DFT results

compound & space group & method & DOS(E$_F$) (with SOC) [per eV per atom] \\
\hline
rhombohedral Ag$_4$Sb$_3$S$_8$ & R$\bar{3}$m, No. 166 & r²SCAN & 0.73 \\